DFT results

At the r²SCAN+rVV10 with PBEsol's Born charges and ε∞ level, perovskite BaZrO3 with 1 substitutional Ga_Zr and 1 interstitial H in 8 formula units (minimum-energy configuration among those sampled, fully optimized, Pm symmetry, a ≤ b ≤ c in pseudocubic notation, monodomain, clamped-cell response at 0 K) (remark: this method missed its lab check; its symmetry isn't settled) shows a smallest eigenvalue of the static dielectric tensor of 40.1, a second-largest principal static dielectric constant of 42.5 and a largest principal zero-frequency dielectric constant of 44.4.
At the LDA level, anatase TiO2 with 4 P_Ti + 1 Ti vacancy per 12 f.u. (lowest in energy of the arrangements tried, relaxed to σ_ij = 0, P1 space group, ideal anatase frame with a ≤ b, one domain, fixed-strain response at 0 K) (remark: the same calculation in r2SCAN+rVV10 missed its lab check; the anatase cell is partly reconstructed) shows a smallest eigenvalue of the static dielectric tensor of 15.2, a second-largest principal static dielectric constant of 18.9 and a largest principal zero-frequency dielectric constant of 25.2.
At the LDA level, perovskite BaZrO3 with 1 Zn for Zr and 1 O vacancy in 8 formula units (lowest arrangement found, stress-free, space group Cm, pseudocubic axes a ≤ b ≤ c, single domain at 0 K and fixed strain) (remark: the same calculation in r2SCAN+rVV10 missed its lab check; the cell is polar, so this may be a frozen ferroelectric's response) shows a smallest eigenvalue of the static dielectric tensor of 35.4, a second-largest principal static dielectric constant of 41.5 and a largest principal zero-frequency dielectric constant of 43.7.
At the r²SCAN+rVV10 with PBEsol's Born charges and ε∞ level, a (001) superlattice of perovskite SrTiO3 and LaScO3 (1 and 1 cation planes in turn, stress-free, space group Pc, pseudocubic axes a ≤ b, single domain at 0 K and fixed strain) (remark: this method missed its lab check; the cell is polar, so this may be a frozen ferroelectric's response; omits the quantum motion that keeps real SrTiO3 non-polar) shows a smallest eigenvalue of the static dielectric tensor of 32.4, a second-largest principal static dielectric constant of 49.5 and a largest principal zero-frequency dielectric constant of 54.7.
According to PBEsol, perovskite SrHfO3 with 1 Bi for Sr and 1 Na for Sr in 8 formula units (lowest arrangement found, stress-free, space group P1, pseudocubic axes a ≤ b ≤ c, single domain at 0 K and fixed strain) (remark: the same calculation in r2SCAN+rVV10 missed its lab check; a very soft mode makes the permittivity uncertain along one axis; functionals give different space groups; the cell is polar, so this may be a frozen ferroelectric's response) has a smallest eigenvalue of the static dielectric tensor of 36.4, a second-largest principal static dielectric constant of 40.6 and a largest principal zero-frequency dielectric constant of 94.4.
According to PBEsol, perovskite SrZrO3 with 1 Ga for Zr and 1 F for O in 8 formula units (lowest arrangement found, stress-free, space group P1, pseudocubic axes a ≤ b ≤ c, single domain at 0 K and fixed strain) (remark: the same calculation in r2SCAN+rVV10 missed its lab check; the cell is polar, so this may be a frozen ferroelectric's response) has a smallest eigenvalue of the static dielectric tensor of 28.6, a second-largest principal static dielectric constant of 31.1 and a largest principal zero-frequency dielectric constant of 41.1.
According to PBEsol, a CaTiO3-based perovskite alloy with 1 Bi on the Ca sublattice and 1 Sc on the Ti sublattice per 8 formula units (1 SQS cell, unstressed, sp. gr. P1, a_pc ≤ b_pc ≤ c_pc, monodomain, 0 K, const. strain) (remark: the same calculation in r2SCAN+rVV10 missed its lab check; the perovskite cell's tilts and polarity may come from its cation order; functionals disagree on how polar it is; the cell is polar, so this may be a frozen ferroelectric's response; r2SCAN+rVV10 overestimates undoped CaTiO3's permittivity) has a smallest eigenvalue of the static dielectric tensor of 94.5, a second-largest principal static dielectric constant of 126 and a largest principal zero-frequency dielectric constant of 144.
According to PBEsol, rock-salt MgO with 4 Y for Mg and 2 Mg vacancies per 16 formula units (minimum-energy configuration among those sampled, fully optimized, C2 symmetry, a ≤ b ≤ c in pseudocubic notation, monodomain, clamped-cell response at 0 K) (remark: the same calculation in r2SCAN+rVV10 missed its lab check; r2SCAN+rVV10 misses the rise in permittivity seen in real (Be,Mg)O films) has a smallest eigenvalue of the static dielectric tensor of 11.5, a second-largest principal static dielectric constant of 27.7 and a largest principal zero-frequency dielectric constant of 30.3.
According to r²SCAN+rVV10 with PBEsol's Born charges and ε∞, perovskite CaTiO3 with 1 Mg and 1 W both substituting for Ti per 8 formula units (minimum-energy configuration among those sampled, fully optimized, P1 symmetry, a ≤ b ≤ c in pseudocubic notation, monodomain, clamped-cell response at 0 K) (remark: this method missed its lab check; functionals disagree over twofold along one direction; the cell is polar, so this may be a frozen ferroelectric's response; r2SCAN+rVV10 overestimates undoped CaTiO3's permittivity) has a smallest eigenvalue of the static dielectric tensor of 109, a second-largest principal static dielectric constant of 139 and a largest principal zero-frequency dielectric constant of 253.
At the LDA level, perovskite SrHfO3 with 1 Hf replaced by C in a supercell of 8 formula units (zero-stress geometry, space group P1, pseudocubic a ≤ b ≤ c, one domain, T = 0 K, clamped lattice) (remark: the same calculation in r2SCAN+rVV10 missed its lab check) shows a smallest eigenvalue of the static dielectric tensor of 21.6, a second-largest principal static dielectric constant of 21.8 and a largest principal zero-frequency dielectric constant of 26.7.
According to r²SCAN+rVV10 with PBEsol's Born charges and ε∞, Ba-deficient perovskite BaZrO3 with 1 Ba-site vacancy and 2 Ba-site La per 8 f.u. (minimum-energy configuration among those sampled, fully optimized, Pm symmetry, a ≤ b ≤ c in pseudocubic notation, monodomain, clamped-cell response at 0 K) (remark: this method missed its lab check; a very soft mode makes the permittivity uncertain along one axis; the cell is polar, so this may be a frozen ferroelectric's response) has a smallest eigenvalue of the static dielectric tensor of 34.7, a second-largest principal static dielectric constant of 35.7 and a largest principal zero-frequency dielectric constant of 63.1.